DFT results

r2SCAN run on CuAgAuZn (I4̄m2, No. 119), 197Au Mössbauer parameters finished: quadrupole splitting (Au) = 0.32 mm/s, field gradient Vzz (Au) = 3.01 ×10²¹ V/m², field gradient's asymmetry (Au) = 0.00
r²SCAN+rVV10 run on Sr8NiZn2 (C2/m) finished: field gradient Vzz (Ni) = -1.72 ×10²¹ V/m², field gradient's asymmetry (Ni) = 0.03, quadrupole coupling size (Ni) = 6.75 MHz, highest NQR line (Ni) = 3.37 MHz, field gradient Vzz (Zn) = -3.46 ×10²¹ V/m², field gradient's asymmetry (Zn) = 0.71
r²SCAN with HSE06's shift run on amorphous germanium-arsenic-tellurium-selenium (43 at.% Ge, 9 at.% As, 25 at.% Te and 23 at.% Se) (remark: a learned potential made the glass; this method failed a lab check: Tauc gap, between like materials) finished: computed Tauc gap = 0.613 eV
r2SCAN run on CaLaC (C2/m, No. 12) finished: plasma frequency = 2.12 eV, rms Fermi velocity = 3.03 ×10⁵ m/s, resistivity times mean free path = 36.7 ×10⁻¹⁶ Ω m², lowest plasma frequency = 1.22 eV, highest plasma frequency = 2.87 eV, resistivity times mean free path along best axis = 22.5 ×10⁻¹⁶ Ω m²